| formula | space group | method | remark | alloy formation enthalpy from the Cm parent compounds CdZn3S3Se and CdHg3S3Se [meV atom⁻¹] |
|---|---|---|---|---|
| Cd2Zn3Hg3S6Se2 | P1 | hybrid DFT (HSE06) | doubtful: it includes the strain energy of another functional's geometry | 1.284 |